When Bi$_{\mathrm{Sb}}$ in SnAuSb [No. 216] (1 in 8) is calculated with mBEEF, the D(E) averaged from about 0.4 eV below to about 0.4 eV above E$_F$ is 0.368 states/eV per atom.
When InAsS [No. 11] is calculated with MS-PBEl, the calculated E$_{gap}$ (HOMO-LUMO) is 0.000 eV.
We ran GGA-PBEsol on Rh substituting for V in rutile VO2 [P42/mnm] (1 in 8) and found that its substitution energy E$_{sub}$ is 4.28 eV.
When the (101) surface of RhIr$_4$Nb$_5$ [No. 123] (8.4 Å film) is calculated with HSE, the calculated E$_g$ is 0.00 eV.
When Pd$_{\mathrm{Sn}}$ in TiSn$_2$O$_4$ [No. 135] (1 in 8) is calculated with MACE-MPA-0 (machine-learned potential), the substitution energy E$_{sub}$ is 2.07 eV.
When Ag$_{\mathrm{Rh}}$ in Sn$_4$PdRhCa$_2$ [No. 38] (1 in 4) is calculated with HSEsol, the D(E) averaged from about 0.4 eV below to about 0.4 eV above E$_F$ is 0.297 states/eV per atom.
When the (100) surface of Au3Ge2 [P-1] (14.7 Å film) is calculated with GGA-PBEsol, the E$_{vac}$ − E$_F$ is 4.71 eV.
When Te$_{\mathrm{As}}$ (site 3 of 3) in Sc$_6$PAs$_5$ [No. 12] (1 in 20) is calculated with r²SCAN+SOC, the D(E) averaged from about 0.4 eV below to about 0.4 eV above E$_F$ is 0.129 states/eV per atom.
When ordered Cd$_{0.2}$Hg$_{0.4}$Zn$_{0.4}$Se [No. 119] is calculated with PET-OMat-S (machine-learned potential), the bulk modulus B$_0$ is 47 GPa.
When a (100)-oriented slab of VGdO$_4$ (about 7 Å thick, with Se for the outermost O) is calculated with HSE, the ionisation energy is 6.09 eV.
When Se$_{\mathrm{Te}}$ in a sheet of GeTe (6.25% Se) is calculated with HISS+SOC (remark: doubtful: differences from other cells or methods may come from unequal k-meshes, smearings or other settings), the ionisation energy is 5.79 eV.
We ran PET-OMat-S (machine-learned potential) on the (100) surface of Sn$_2$Al$_2$Sr$_3$ [No. 71] (11.1 Å film) and found that its surface energy per unit area is 0.71 J/m^2.
When the (11$\bar{2}$0) surface of NiLaO$_3$ [No. 167] (5.4 Å film) is calculated with r²SCAN, the mean nearest-neighbor separation is 1.971 Å, the film thickness t from the outermost nuclear positions is 4.709 Å and the minimum atomic pair distance r$_{min}$ is 1.838 Å.
When Cu$_{\mathrm{Ir}}$ in AuIrTi$_4$ [No. 123] (1 in 4) is calculated with HSEsol, the D(E) averaged from about 0.4 eV below to about 0.4 eV above E$_F$ is 0.362 states/eV per atom.
When a neutral Ge-on-Si antisite (site 1 of 4) in SnGeSi4N8 [Pm] (28-atom cell) is calculated with mBJ, the calculated widest DOS gap near the Fermi level E$_F$ is 3.803 eV and the calculated E$_{gap}$ (HOMO-LUMO) is 3.803 eV.
When the (10-10) surface of Mg2Ga [P-62m] (13.4 Å film) is calculated with r²SCAN, the surface energy per unit area is 0.82 J/m^2.